Simulation summary

(100)-oriented LaAg2Al2 surface (P4/nmm), slab thickness = 13.2 Å by DFT-r2SCAN -> mean NN distance 2.741 Å, height difference between the highest and lowest nuclei in the film 11.26 Å, separation of the closest pair of atoms 2.520 Å
Hf6PdGa2 (P-62m), neutral Ar interstitial, 27-atom cell by DFT-HSE06 -> density of states within about 0.4 eV of the Fermi energy 0.540 states/eV per atom